* C54 TiGe<sub>2</sub> (Fddd), ε_[010] = -0.75%, uniaxial: DFT (PBEsol) DOS near E<sub>F</sub> (about ±0.2 eV) 0.356 states/eV per atom, total energy per atom referenced to zero strain 0.805 meV atom⁻¹, tension-positive uniaxial stress -2.018 GPa
* CaCu5-type LaNi<sub>5</sub> (P6/mmm): LAK DOS near E<sub>F</sub> (about ±0.2 eV) 0.695 states/eV per atom, spin polarisation in the vicinity of the Fermi level -55.34 %, largest local spin magnetic moment μ<sub>spin</sub> 0.609 μ_B
* Ta<sub>3</sub>W<sub>4</sub>Ag (Pm): DFT-LDA DOS near E<sub>F</sub> (about ±0.2 eV) 0.687 states/eV per atom
* cubic perovskite CaMoO3 (Pm-3m), on the lattice of SrMoO3: WC DOS near E<sub>F</sub> (about ±0.2 eV) 0.362 states/eV per atom
* HfZr (P-6m2), -4.5% biaxial strain in the (0001) plane: DFT (PBEsol) DOS near E<sub>F</sub> (about ±0.2 eV) 1.036 states/eV per atom, average Fermi velocity 3.173 10⁵ m/s, total energy per atom referenced to zero strain 51.76 meV atom⁻¹, direction-averaged in-plane stress σ<sub>ip</sub> (positive for tension) -8.172 GPa
* RuBr3 (P63/mcm), +1.2% biaxial strain in the (0001) plane: r2SCAN+D3(BJ) DOS near E<sub>F</sub> (about ±0.2 eV) 0.705 states/eV per atom, total energy per atom referenced to zero strain 0.480 meV atom⁻¹, direction-averaged in-plane stress σ<sub>ip</sub> (positive for tension) 0.355 GPa
* SiGe (P63/mmc): DFT-LDA DOS near E<sub>F</sub> (about ±0.2 eV) 0.365 states/eV per atom, average Fermi velocity 11.11 10⁵ m/s, G<sub>H</sub> 29.29 GPa, polycrystalline Young's modulus (Hill) 78.76 GPa, total energy with respect to the P3m1 structure 264.3 meV atom⁻¹
* NbSiO<sub>4</sub> (I-4m2): DFT-LDA DOS near E<sub>F</sub> (about ±0.2 eV) 0.547 states/eV per atom